olivine FePO4 (space group Pnma), (101) surface, ending in 2 O over O; r²SCAN+U; site-projected magnetic moment of the outermost Fe atoms 3.87 μB
Sr3CaIrO6 (space group R-3c), (11-20) surface, ending in 2 Sr over 2 O; r2SCAN; site-projected magnetic moment of the outermost Ir atoms 0.46 μB
(201̄) CCa₂Fe₂Si₂ surface (space group C2/m, No. 12), top layer Si, then Fe; r2SCAN; site-projected magnetic moment of the outermost Fe atoms 1.44 μB
(103) CoCu₂O₂S₂Sr₂ surface (space group I4/mmm, No. 139), top layer half a plane of OS₂, then Cu; r2SCAN; site-projected magnetic moment of the outermost Co atoms 2.21 μB
(110) Co₂CrGa surface (space group Fm3̄m, No. 225), top layer Co₂CrGa, then Co₂CrGa; r2SCAN; site-projected magnetic moment of the outermost Cr atoms 2.48 μB; site-projected magnetic moment of the outermost Co atoms 1.36 μB
(001) Cr₂O₁₁Te₄ surface (space group P2₁/c, No. 14), top layer O, then O and Te; r²SCAN+U; site-projected magnetic moment of the outermost Cr atoms 2.28 μB
RbBaMnO4 (space group Pnma), (001) surface, ending in Ba over 2 O; r²SCAN+U; site-projected magnetic moment of the outermost Mn atoms 1.52 μB
(101̄) AgCrF₄ surface (space group P2₁/c, No. 14), top layer F, then F and AgCr; r²SCAN+U; site-projected magnetic moment of the outermost Cr atoms 2.31 μB